DFT results

Crystal & Symmetry & System & Method & Work function [eV] & expt. \\
\hline
Rh$_{2}$P & Fm-3m, cubic & (111) facet & r²SCAN+rVV10 & 4.8 & - \\
Cr2B & I4/mcm & (211) surface, no spin & PBE & 4.8 & Cr2B (phase not stated): work function = 2.58 eV (298 K) \\
ThPtGe3 & I4mm & (100) surface & r²SCAN+rVV10 & 4.1 & - \\
Ni$_{2}$BaP$_{2}$ & I4/mmm, tetragonal & (001) facet, ISPIN = 1 & PBE & 1.4 & - \\
Rh$_{3}$AcLi$_{2}$ & P6/mmm, hexagonal & (10-11) facet & r2SCAN & 3.0 & - \\
Tc$_{4}$BaSi$_{2}$ & Cmmm, orthorhombic & (010) facet & PBE & 1.4 & - \\
PtSrP & P2$_{1}$3, cubic & (110) facet & r2SCAN & 2.3 & - \\